DFT results

Compound & Method & Remark & Ehrlich–Schwöbel barrier via atomic exchange (saddle-point energy at the step minus that on the terrace) [eV] \\
\hline
a single Ru adatom at an A step (with a square microfacet), with Sn in every third site of its edge, of Ru(0001) & RPBE & the same calculation in r2SCAN+rVV10 missed its lab check on barriers; the adatom is metastable, as it's lower once it enters or rearranges the surface; functionals disagree on its spin; the added element's arrangement is assumed & -0.006 \\